crystal & symmetry & theory & remark & result \\
\hline
Cu3TaAs2I2 & No. 35 & DFT-PBE & - & CBM effective mass 1.42 m₀ \\
SrTaNO2 & Pmm2 & DFT-r2SCAN & doubtful: it includes the strain energy of another functional's geometry & energy relative to the I4/mcm phase 17.20 meV per atom \\
ordered Ba0.5Ca0.5SnO3 & No. 44 & DFT-PBEsol & - & ρ 6.316 g/cm3; average nearest-neighbour interatomic distance 2.153 Å; lattice parameter along the a axis 5.784 Å; b 8.074 Å; unit-cell parameter c 5.752 Å; mean distance between the tin site and the 6 closest atoms 2.076 Å \\
Li2Mn3GaO8 & No. 166 & DFT-r2SCAN & - & lattice parameter along the a axis 5.701 Å; unit-cell parameter c 14.34 Å; ρ 4.644 g/cm3; average nearest-neighbour interatomic distance 1.923 Å; minimum first-shell distance around Ga 1.981 Å; maximum distance from Ga to its first-shell neighbors 1.981 Å \\